According to DFT-r2SCAN, Y2FeMoCSi2 (Cm) has a volumetric mass density of 5.720 g/cm³, an average nearest-neighbour interatomic distance of 2.209 Å, a cell length a of 10.91 Å, a lattice parameter b of 3.841 Å, a unit-cell edge length c of 6.984 Å and a conventional unit cell angle β of 127.9 degrees.